DFT results

* Y2Tc [I4/mcm]: GGA-PBE cell volume per atom 24.9 A^3/atom
* CuGaS2–CuAlS2 alloy (10% CuAlS2) doped with Cd to 10^17.9 cm⁻³, grown at 750 °C, anion share 1, copper share 1 and a hydrogen partial pressure of 10^−2 bar, with a post-growth anneal at 400 °C: VASP (PBEsol) (remark: hydrogen from H2 or its compound with the anion, whichever gives it the lower chemical potential) thermodynamic supersaturation -0.511 eV
* Cr5Ge3 [I4/mcm], ISPIN = 1: r²SCAN formation energy from the elements 0.21 eV per atom
* Cu3SnS4 [P-43m]: r²SCAN cell volume per atom 19.2 A^3/atom
* Pb3ZnTiGe4O14 [C2]: r²SCAN D_calc 6.58 g/cm3, cohesive energy per atom 4.91 eV per atom
* La3SbAs2 [P4/nmm], (001) surface: r²SCAN+rVV10 E_vac − EF 4.19 eV
* BaAlSnH [P3m1]: r²SCAN+rVV10 net magnetic moment μ 0.00 μB per atom
* (As, Cl)-codoped CdTe (10^17.3 and 10^16.8 cm⁻³, respectively) grown at 400 °C and an anion share of 0.2: our DFT code (r²SCAN) common logarithm of the number of holes per cubic centimeter 17.07, acceptor energy level 0.0518 eV, log10 of the solubility limit in cm⁻³ 18.78, thermodynamic supersaturation -0.184 eV
* Ga-doped Si (10^19.85 cm⁻³) grown at 900 °C: our DFT code (r²SCAN) common logarithm of the number of holes per cubic centimeter 19.85, log10 of the solubility limit in cm⁻³ 20.09, thermodynamic supersaturation -0.111 eV
* alpha-Al2O3 [R-3c], (01-15)-oriented surface: r²SCAN surface energy σ 2.26 J/m2; vs measured: Al2O3 (R-3c): mean surface energy 1 J/m² (from equilibrium with liquid nickel, sessile drop)
* Al/Al(100) at 150 K and 0.1 ML/s: GGA-PBE step-down barrier E_down 0.416 eV
* BaBe2N2 [I4/mcm]: r²SCAN formation energy from the elements -1.15 eV per atom